K5AuAs2 [R-3m] by PBEsol (remark: doubtful) => hole effective mass (harmonic mean over directions) 2.299 m_0
La3CuHfS7 [P6_3] by PET-OMat-S (machine-learned potential) (remark: doubtful: it relaxed to a cell whose proportions differ from the given one's by over 8%) => GH 16.61 GPa, polycrystalline Young's modulus (Hill) 45.06 GPa, c11 80.81 GPa, c12 34.95 GPa, c13 45.45 GPa, c33 59.57 GPa